Computed values

GLLB-SC gives Y₂TaNbO₈ (P2) (pressurized to 12 GPa) (remark: doubtful: the k-points may have missed a band edge, or a crossing of bands) a conduction-band effective mass of 4.57 mₑ.
DFT (PBEsol) predicts that HfSiC₂ (P6₃mc) has a conduction-band effective mass of 0.30 mₑ.
DFT (PBE) predicts that LiBaBiTeO6 (F-43m) has a conduction-band effective mass of 0.31 mₑ.
DFT (PBE) predicts that SnPtS₄ (Imma) has a conduction-band effective mass of 0.45 mₑ.
r2SCAN+D3(BJ) gives InGaN2 (Cm) (-4.5% uniaxial strain along [001], other dimensions held) a conduction-band effective mass of 0.11 mₑ.
DFT (PBEsol) predicts that Al₃GaSb₂As₂ (Cmm2) (ε_biax = +2.4% in the (001) plane) (remark: doubtful) has a conduction-band effective mass of 0.12 mₑ.
rev-vdW-DF2 gives Ga3PAs2 (Cm) (-1.2% uniaxial strain along [001]) a conduction-band effective mass of 0.03 mₑ.
DFT-LDA gives Sr₂TiSnO₆ (I4/m) a conduction-band effective mass of 0.58 mₑ.
DFT-LDA gives Pb₂OF₂ (C2/m) (lattice parameters set to Sn₂OF₂ values) a conduction-band effective mass of 0.54 mₑ.
DFT (PBE) gives HfZrGeTiO₈ (I-4) a conduction-band effective mass of 2.60 mₑ.
DFT (PBE) predicts that Y₃Sc₂InN₆ (P2/m) ([100] axis strained by +1.5%, remaining dimensions unchanged) has a conduction-band effective mass of 0.26 mₑ.
rev-vdW-DF2 gives Ge₈S₃Se₄Te (Pm) (+1.5% [001]/[010] shear strain) a conduction-band effective mass of 0.24 mₑ.
DFT-LDA predicts that HfTi2SiO8 (Pm) (+1.5% uniaxial strain along [010]) (remark: doubtful: the differences between the cells may be largely numerical noise or rounding) has a conduction-band effective mass of 1.10 mₑ.
DFT (PBEsol) gives Tl₃AsS₃ (R3m) (pressurized to 1.5 GPa) a conduction-band effective mass of 0.25 mₑ.
PW91 gives YSc₂In₃N₆ (C2/m) (ε_biax = +0.5% in the (010) plane) (remark: doubtful) a conduction-band effective mass of 0.21 mₑ.
DFT (PBE) predicts that Si₂P₂O (Cmc2₁) (biaxially strained by +2% in the (001) plane, cell otherwise fixed) has a conduction-band effective mass of 0.49 mₑ.
GLLB-SC predicts that vacancy-ordered double perovskite K₂PtBr₆ has a conduction-band effective mass of 0.50 mₑ.
GLLB-SC gives B₄N₃P (R-3m) (+3% [1-100]/[11-20] shear strain) a conduction-band effective mass of 0.81 mₑ.
DFT-LDA predicts that InGa₃P₄ (R3m) (uniaxially strained by -2.4% along [1-100]) has a conduction-band effective mass of 0.25 mₑ.
optB86b-vdW predicts that AuHO (Aem2) (-0.8% biaxial strain in the (100) plane) (remark: doubtful: the gap is so narrow that the bands may be inverted) has a conduction-band effective mass of 0.69 mₑ.
MS2 predicts that half-Heusler NbFeSb has a conduction-band effective mass of 0.33 mₑ.
GLLB-SC gives AlBN₂ (P3m1) a conduction-band effective mass of 0.49 mₑ.
GLLB-SC predicts that TiSiC2 (P3m1) (+2.4% biaxial strain in the (0001) plane, other dimensions held) (remark: doubtful) has a conduction-band effective mass of 0.41 mₑ.
AM05 predicts that Sr3ZrSn2O9 (P-3m1) has a conduction-band effective mass of 0.33 mₑ.